tetragonal PdNiP (space group P4/nmm) / MACE-MPA-0 (machine-learned potential) (remark: doubtful: the cell is unstable against strain in DFT) / VRH shear modulus G: 26.18 GPa / Hill-averaged Young's modulus: 73.95 GPa / elastic stiffness c11: 154.3 GPa / elastic stiffness c12: 122.2 GPa / elastic stiffness c13: 115.5 GPa / elastic stiffness c33: 303.1 GPa
hexagonal LiAuC2 (space group P-6m2) / PBEsol / VRH shear modulus G: 25.90 GPa / Hill-averaged Young's modulus: 67.39 GPa / elastic stiffness c11: 32.81 GPa / elastic stiffness c12: 22.25 GPa / elastic stiffness c13: 4.87 GPa / elastic stiffness c33: 644.6 GPa
tetragonal Ti2FeCoSb2 (space group I-42d) / PET-OMat-S (machine-learned potential) / VRH shear modulus G: 54.55 GPa / Hill-averaged Young's modulus: 142.8 GPa / elastic stiffness c11: 227.3 GPa / elastic stiffness c12: 73.51 GPa / elastic stiffness c13: 73.57 GPa / elastic stiffness c33: 226.7 GPa
hexagonal MgScPt (space group P-62m) / PET-OMat-S (machine-learned potential) / VRH shear modulus G: 24.11 GPa / Hill-averaged Young's modulus: 66.61 GPa / elastic stiffness c11: 120.2 GPa / elastic stiffness c12: 86.59 GPa / elastic stiffness c13: 80.53 GPa / elastic stiffness c33: 109.6 GPa
orthorhombic TaRhZn2 (space group Cmm2) / PET-MAD-S 1.6 (machine-learned potential) (remark: doubtful: it relaxed to a cell whose proportions differ from the given one's by over 8%) / VRH shear modulus G: 61.17 GPa / Hill-averaged Young's modulus: 159.6 GPa / elastic stiffness c11: 217.1 GPa / elastic stiffness c12: 92.90 GPa / elastic stiffness c13: 114.0 GPa / elastic stiffness c33: 159.0 GPa
rhombohedral Ga3Al5As6Sb2 (space group R3m) / PET-MAD-S 1.6 (machine-learned potential) / VRH shear modulus G: 36.35 GPa / Hill-averaged Young's modulus: 91.06 GPa / elastic stiffness c11: 114.4 GPa / elastic stiffness c12: 37.05 GPa / elastic stiffness c13: 30.22 GPa / elastic stiffness c33: 128.1 GPa
hexagonal Zr2AgZn6 (space group P6/mmm) / SevenNet-0 (machine-learned potential) / VRH shear modulus G: 22.55 GPa / Hill-averaged Young's modulus: 62.48 GPa / elastic stiffness c11: 133.0 GPa / elastic stiffness c12: 80.15 GPa / elastic stiffness c13: 76.54 GPa / elastic stiffness c33: 98.94 GPa
monoclinic Ta3Mo3C5N (space group P2) / PET-OMAD-S (machine-learned potential) / VRH shear modulus G: 185.9 GPa / Hill-averaged Young's modulus: 463.6 GPa / largest normal-mode wavenumber at the simulation cell's Brillouin-zone center: 640.2 cm-1 / ΔH_mix relative to TaMoN2 (Pmm2) and TaMoC2 (Pmm2): -34.58 meV per atom / Poisson's ratio (Hill): 0.247 / polycrystalline longitudinal elastic wave velocity vl: 6.851 km/s
triclinic Na3Cu3P2Se2S6 (space group P1) / PET-OMat-S+D3(BJ) (machine-learned potential) / VRH shear modulus G: 15.11 GPa / Hill-averaged Young's modulus: 40.52 GPa / largest normal-mode wavenumber at the simulation cell's Brillouin-zone center: 523.9 cm-1 / ΔH_mix relative to Na3Cu3P2S8 (P1) and Na3Cu3P2Se8 (P1): 0.206 meV per atom / Poisson's ratio (Hill): 0.341 / polycrystalline longitudinal elastic wave velocity vl: 4.241 km/s
rhombohedral ordered Ta0.625Nb0.375C (space group R-3m) / PET-OMat-S (machine-learned potential) / VRH shear modulus G: 174.2 GPa / Hill-averaged Young's modulus: 438.4 GPa / elastic stiffness c11: 522.0 GPa / elastic stiffness c12: 174.6 GPa / elastic stiffness c13: 210.5 GPa / elastic stiffness c33: 486.4 GPa
tetragonal La2NiAl4Ge2 (space group I4/mmm) / PET-OMat-S (machine-learned potential) / VRH shear modulus G: 50.93 GPa / Hill-averaged Young's modulus: 123.5 GPa / elastic stiffness c11: 134.1 GPa / elastic stiffness c12: 43.78 GPa / elastic stiffness c13: 32.18 GPa / elastic stiffness c33: 158.7 GPa
rhombohedral Sc4Ni3PtSe14 (space group R-3m) / PET-OMat-S (machine-learned potential) / VRH shear modulus G: 26.97 GPa / Hill-averaged Young's modulus: 72.91 GPa / largest normal-mode wavenumber at the simulation cell's Brillouin-zone center: 271.8 cm-1 / ΔH_mix relative to Sc2Ni2Se7 (Fd-3m) and Sc2Pt2Se7 (Fd-3m): 1.739 meV per atom / Poisson's ratio (Hill): 0.351 / polycrystalline longitudinal elastic wave velocity vl: 4.475 km/s